We ran r²SCAN+U on Sr2FeAl3O8 in P21 and found that its compression modulus is 77 GPa.

We ran DFT-HSE06 on La2TiZnAs2O2 in P-4m2 and found that its magnitude of the largest Ti magnetic moment within atomic spheres is 1.03 μB.

We ran GW (G0W0@r²SCAN) on Ba3In4O9 in R32, no. 155 and found that its calculated bandgap energy is 3.41 eV.

When In2ScZr5 in Pbam, no. 55 is calculated with DFT-r2SCAN, the Re ε_r at 633 nm wavelength is -6.4 and the dielectric loss factor ε″ at 633 nm wavelength is 21.